Compound  Case  Functional  Remark  Cell parameter a [Å]  Cell length c [Å]
wurtzite GaN with Mg on 12.5% of the cation sites and Hf on 12.5% of the cation sites  stress-free, one quasi-random Ga36Mg6Hf6N48 cell  PBEsol  not checked against measurements  3.260  5.205